Computed values

bare TiN(100) versus amorphous Si3N4 with 4.3 NH2 and 4.3 NH per nm², initial uptake of bis(ethylcyclopentadienyl)ruthenium after the inhibitor benzotriazole (100 Pa; a full layer wherever it stays), precursor at 10 Pa by transition-state theory on r2SCAN+rVV10 (no better than guessing on published processes) (remark: this method missed its lab check on sticking probabilities; first steps on ideal surfaces, not a film's selectivity; one patch of a glass that a learned potential made; the slab has a lower form; this approach missed its lab check on selectivity; uptake on Si3N4 may be too low; uptake on TiN(100) may be too low) -> log10 of the uptake rate on TiN(100) over that on Si3N4 at 150 °C 18.1, log10 of the uptake rate on TiN(100) over that on Si3N4 at 250 °C 14.7, log10 of the uptake rate on TiN(100) over that on Si3N4 at 350 °C 12.5